CoZrGe (Pnma) was studied in r²SCAN+DMFT at 600 K with a fixed double counting, paramagnetic, from the conductivity under 0.5 eV, where its plasma energy of the conductivity under 0.5 eV by DMFT equals 3.16 eV.

ZnLa$_{2}$O$_{4}$ (Cmce) was studied in MPB, on r²SCAN with the gap of HSE06, where its least pitch of two waveguides at 532 nm equals 839 nm.

Within DFT-HSE06, Be$_{2}$MgSe$_{3}$ (Cc) is found to have a lattice thermal conductivity in its best direction at 300 K by the Boltzmann equation in HSE06 of 20.38 W/(m K).

Within r²SCAN+rVV10, chalcopyrite AgAlS2 (I-42d) is found to have a lattice thermal conductivity along a at 300 K by the Boltzmann equation in r2SCAN of 1.09 W/(m K), a lattice thermal conductivity along b at 300 K by the Boltzmann equation in r2SCAN of 1.09 W/(m K), a lattice thermal conductivity along c at 300 K by the Boltzmann equation in r2SCAN of 0.98 W/(m K), a free path beyond which half of the heat is carried at 300 K by the Boltzmann equation in r2SCAN of 4.4 nm, a mean lattice thermal conductivity with one isotope of each element at 300 K by the Boltzmann equation in r2SCAN of 1.06 W/(m K) and a share of the heat-carrying phonons' scattering that is by four-phonon collisions at 300 K by the Boltzmann equation in r2SCAN of 34.3 %.

Within DFT-r2SCAN, GaCdSbTe (R3m) is found to have a volume of 31.9 Å³/atom.

Within DFT-r2SCAN, Pt$_{3}$Ba$_{2}$Ge$_{5}$ (Ibam) is found to have a volume of 21.2 Å³/atom.

HfSr$_{6}$O$_{8}$ (Fm$\bar{3}$m) was studied in Boltzmann equation in r²SCAN, where its share of the lattice thermal conductivity that is tunnelling between modes in r2SCAN at 300 K equals 6.80 %, its ratio of the best direction's lattice thermal conductivity to the worst's at 300 K by the Boltzmann equation in r2SCAN equals 1.00, its lattice thermal conductivity in its worst direction at 300 K by the Boltzmann equation in r2SCAN equals 4.83 W/(m K), its mean width of the phonons, as a share of their frequency, in r2SCAN at 300 K equals 2.7 % and its mean lattice thermal conductivity at 300 K by the Boltzmann equation in r2SCAN equals 4.83 W/(m K).

Within r²SCAN+rVV10, BaLiSb (P6$_{3}$/mmc) is found to have a magnetic moment of 0.00 μB/atom.

Within phonons alone in PBEsol, at 300 K, rock-salt ScS (Fm-3m) is found to have a mean free path of electrons at 300 K of 3.5 nm.

Within r²SCAN+U, Mo$_{3}$VFeMgO$_{14}$ (P1) is found to have a bulk modulus of 45 GPa.

Within DFT-r2SCAN, Heusler MnPd$_{2}$Sb is found to have a computed band gap of 0.00 eV.

C14 Laves phase Mg$_{2}$Dy was studied in DFT-r2SCAN (remark: 4f levels left out), where its computed band gap equals 0.00 eV.